DFT results

Crystal	Space group	System	Functional	Remark	Result
Nb2MgN2	No. 164	-	vdW-DF-cx	-	crystal density 6.55 g/cm³; energy relative to competing phases 252 meV atom⁻¹; DOS(EF) 0.67 per eV per atom
Ni9Ge2Si	P4/mmm	partner: Cu(001)	r2SCAN+rVV10	-	Wad on Cu(001) (r²SCAN+rVV10) 4.98 J m⁻²; ratio of work of adhesion to work of cohesion for the interface with Cu(001) (DFT, r2SCAN+rVV10) 1.22
hexagonal MoS2(0001) grown on rhombohedral Al2O3(0001)	-	-	r2SCAN+rVV10 with HSE06 band edges	-	valence band step from Al2O3 to MoS2 1.37 eV; conduction band step from Al2O3 to MoS2 -5.38 eV
Fm-3m BaF2(110) on Fddd Ag2SeO4(011)	-	-	r2SCAN+rVV10	-	ideal work of separation 0.739 J m⁻²; shortest interatomic distance across the interface 2.36 Å; interface dipole potential -1.60 eV
1L-HfS2 contacted by Cd(0001)	-	-	r2SCAN+rVV10 with HSE06 band edges	this method failed a lab check: a barrier's change between two contacts, against spectra	Schottky barrier Φn 0.234 eV; Schottky barrier Φp 1.82 eV
In0.375Ga0.625N/In0.1875Al0.8125N heterojunction grown on Mg0.125Zn0.875O(0001)	-	-	HSE06+SOC	-	conduction band step from In0.375Ga0.625N to In0.1875Al0.8125N 1.25 eV; computed energy gap of In0.375Ga0.625N 1.88 eV
cubic Ag(100) grown on monoclinic ZrO2(110)	-	-	r2SCAN+rVV10	this method failed a lab check: work of separation	ideal work of separation 0.930 J m⁻²
Pt(111)/X1 oxyorthosilicate-type La2SiO5(100) interface	-	-	r2SCAN+rVV10	this method failed a lab check: a work of adhesion's change between two substrates	ideal work of separation 1.23 J m⁻²; adhesion energy Wad (capped at twice the metal's surface energy) 1.23 J m⁻²; wetting angle 114 °